Formula; System; Theory; Remark; Result
O interstitial near the Al2O3/Al0.25Ga0.75N(0001) interface; 0.5 Å into the Al0.25Ga0.75N from interface 1, the Ga face, (0001), of Al0.25Ga0.75N against Al2O3, bonded to 1 Al + 3 Ga at charge +2, bonded to 1 Al + 2 Ga at charge -2; hybrid DFT (HSE06); "one site in one model; a metastable level; includes a wider rearrangement of the stack; the defect moves or rebonds away from this site; its depth differs with its charge; this method missed its lab check"; "defect transition level (-1/-2) above EV of Al0.25Ga0.75N 3.00 eV; Ec − E(-1/-2), Al0.25Ga0.75N 0.72 eV; defect level (-1/-2) above EV of a-Al2O3 3.22 eV; CTL (-1/-2) depth below the a-Al2O3 CBM 2.22 eV"
•N≡Ga3 dangling bond with an added Cl, near the interface of Si3N4 on polar-face Al0.25Ga0.75N; 1.0 Å into the Al0.25Ga0.75N from its (000-1) nitrogen-face interface with Si3N4 (interface 2); TASK; "one site in one model; a metastable level in HSE06; a lower structure may be missing; the passivant doesn't stay bonded at the defect; the defect moves or rebonds away from this site; the same calculation in HSE06 missed its lab check"; defect transition level (-1/-2) above EV of Al0.25Ga0.75N 1.14 eV
N on O's site near the interface of SiO2 on the polar faces of Al0.25Ga0.75N; 2.2 Å into the amorphous SiO2 from interface 1, the metal face, (0001), of Al0.25Ga0.75N against SiO2, at a site bonded to 2 Si; HISS; "one site in one model; one charge is only metastable; includes a wider rearrangement of the stack; the same calculation in HSE06 missed its lab check"; defect transition level (-1/-2) above EV of Al0.25Ga0.75N 5.59 eV